First-principles data

| Formula | Symmetry | Method | V/N [Å³/atom] |
|---|---|---|---|
| RaBaPo2Te2 | C2 | r2SCAN+rVV10 | 41.5 |